DFT results

r²SCAN predicts that Co1 Ni2 Y2 [Immm] has an average Bader volume per Y atom of 16.2 Å³, an average Bader volume per Co atom of 18.8 Å³ and an average Bader volume per Ni atom of 19.0 Å³.
r²SCAN gives Fe2Rh [I4/mmm] a Fe 3d PDOS per atom integrated over occupied states of 6.6, a normalized first moment of the occupied Fe 3d projected density of states about E_F of -3.21 eV, a Rh 4d PDOS per atom integrated over occupied states of 8.4 and a normalized first moment of the occupied Rh 4d projected density of states about E_F of -3.14 eV.
r²SCAN gives Mg2ZnIrO6 [R3] a cell volume per atom of 10.5 Å³ per atom.
r²SCAN+U predicts that CuPd2F6 [P42/mnm] has a magnetic moment of 0.00 μB per atom.
r²SCAN+U predicts that Cs2MnNb6Cl18 [R-3] has a computed energy gap of 1.16 eV.
r²SCAN predicts that Y3Ni4 [Immm] has an unscreened intraband plasma energy of 3.19 eV, a minimum unscreened plasma energy over polarizations of 1.95 eV, a first (lowest) plasmon energy of 8.93 eV, a plasmonic FOM (−Re ε/Im ε) at 633 nm of 0.20, an opaque-surface solar absorptance α_sol of 40 % and a T_vis of a 10 nm film of 21 %.
r²SCAN gives Pd2 Sn1 U1 [Pnma] a magnitude of m_s(U) with SOC of 2.14 μB.
r²SCAN + spin-orbit coupling predicts that Ni8RuSe8 [Fm-3m] has a spin magnetization of 0.06 T.
r²SCAN gives Ni2 Sc1 Y1 [P4/mmm] an average Bader volume per Y atom of 15.5 Å³, an average Bader volume per Sc atom of 11.0 Å³ and an average Bader volume per Ni atom of 21.3 Å³.
r²SCAN predicts that Pt3 Zr7 [P6_3mc] has a shear modulus μ of 34.8 GPa, a tensile modulus of 94.8 GPa, a Poisson's ratio (μ) of 0.36, a ρ_calc of 9.39 g/cm³, a modulus of hydrostatic compression of 114 GPa and a universal anisotropy index (5G_V/G_R + K_V/K_R − 6) of 0.03.
r²SCAN+rVV10 gives C15H12AgN3O3S [P-1] a ΔE(VB1–VB2) of 0.01 eV.
r²SCAN predicts that Ni1 Pd1 Pt1 Ta1 [I-4m2] has an electronic density of states at the Fermi level N(E_F) of 0.37 per eV per atom.
r²SCAN gives K4 N8 U3 Zn1 [R-3m] a distance to the convex hull of 69 meV/atom, a cohesive energy of 4.63 eV atom⁻¹, a ρ_calc of 6.69 g/cm³ and a SOC-corrected formation energy of -0.949 eV atom⁻¹.
r²SCAN+rVV10 shifted to the HSE06 gap predicts that K3DyBi2Se6 [C2/m] (remark: 4f levels left out) has a computed excess of the optical onset over the energy gap of 0.45 eV, a lowest photon energy with direct absorption coefficient α_dir ≥ 10 μm⁻¹ of 3.01 eV, an optical absorption coefficient for vertical transitions at a wavelength of 589 nm of 0.00 per μm and a limiting efficiency of a 0.5-micrometre-thick solar cell based on the direct absorption spectrum of 5.0 %.
r²SCAN gives Al3 Pt1 Ta2 [P6_3/mmc] an enthalpy of formation of -0.70 eV atom⁻¹.
r²SCAN predicts that Hf4AlGeC2 [P-6m2] has a cell volume per atom of 16.2 Å³ per atom.
r²SCAN predicts that C1 Ca10 O27 P6 [P1] has an electric field gradient (EFG) V_zz at carbon nuclei of 3.19 ×10²¹ V/m² and an asymmetry parameter η of the C EFG tensor of 0.16.
r²SCAN+rVV10 shifted to the HSE06 gap gives C9H6EuN3O7 [P-1] an index of refraction at 589 nm along a principal axis tilted 15° from a of 1.85, an index of refraction at 589 nm for light polarized 33° from the c-axis of 2.35 and a n (λ = 589 nm, E at 32° to b) of 1.99.
r²SCAN gives Ba1 Ge3 Sr1 [Cmcm] an optical absorption per unit volume of a small spherical particle in water between 400 and 700 nm of 14 μm²/μm³ and an optical absorption per unit volume of a small spherical particle in water between 700 and 1350 nm of 8.8 μm²/μm³.
r²SCAN+rVV10 predicts that La4SiAsTe2 [P2/m] has a shear modulus μ of 35.8 GPa, a tensile modulus of 90.0 GPa, a Poisson's ratio (μ) of 0.26, a ρ_calc of 5.94 g/cm³, a modulus of hydrostatic compression of 62.2 GPa and a universal anisotropy index (5G_V/G_R + K_V/K_R − 6) of 1.4.
HSE predicts that O8 Sn3 Ti1 [Immm] has a computed lowest direct bandgap of 3.76 eV, a computed E_g (with SOC) of 3.76 eV and a computed minimum vertical band gap in the presence of SOC of 3.76 eV.
r²SCAN+rVV10 gives C8H18N3OP [P-1] a pressure derivative of the band gap of 297 meV/GPa, a computed hydrostatic deformation potential of the gap (dE_g/dlnV) of -3.36 eV, a computed derivative of the smallest direct gap with respect to ln V of -3.43 eV and a modulus of hydrostatic compression of 11.3 GPa.
r²SCAN predicts that Sc5AuGa2 [I4/mcm] has a perceptual lightness L* of 74, a CIELAB a* of 7, a b* of 11 and a chroma C* of 13.
r²SCAN predicts that Ga2 La1 Ni3 [P6/mmm] (remark: metallic, and in good metals electrons carry most of the heat) has a B/G ratio of 2.59, a longitudinal sound velocity v_L of 4.83 km/s, a shear wave velocity of 2.44 km/s, a Debye-averaged speed of sound of 2.74 km/s, a T_Debye of 326 K and a glass limit of κ_lat of 0.87 W m⁻¹ K⁻¹.
r²SCAN predicts that Hf6 Sc1 Zr1 [Amm2] has a computed energy gap of 0.00 eV.
r²SCAN predicts that BaIrAl2 [R3m] has a Ba 5p PDOS per atom integrated over occupied states of 6.0, a normalized first moment of the occupied Ba 5p projected density of states about E_F of -13.97 eV, an Ir 5d PDOS per atom integrated over occupied states of 8.4, a normalized first moment of the occupied Ir 5d projected density of states about E_F of -2.65 eV, an Al 3p PDOS per atom integrated over occupied states of 2.4 and a normalized first moment of the occupied Al 3p projected density of states about E_F of -3.15 eV.
r²SCAN predicts that Al16 Ir9 La2 [Immm] has a mean ε2 over 800–2500 nm (interband only, no Drude term) of 29.
r²SCAN gives B6 C1 Hf7 N2 [Cmmm] a perceptual lightness L* of 74, a CIELAB a* of 2, a b* of -4 and a chroma C* of 4.
r²SCAN gives Al1 Rh1 Sc1 [P-62m] an average Bader volume per Sc atom of 10.9 Å³, an average Bader volume per Rh atom of 30.1 Å³ and an average Bader volume per Al atom of 9.9 Å³.
r²SCAN gives the 155Gd Mössbauer effect in Gd3 Pd2 [P2_1/c] an average isomer shift relative to the SmPd3 source of 0.08 mm/s.
r²SCAN predicts that ordered Hf0.5Ti1.5Zn [P4/mmm] has a site-projected magnetic moment of Hf of 0.04 μB.
r²SCAN gives Ga1 O1 Sc4 [Cmcm] an absolute value of the nuclear quadrupole coupling constant of oxygen of 0.810 MHz and an O NQR frequency ν_NQR (highest line) of 0.235 MHz.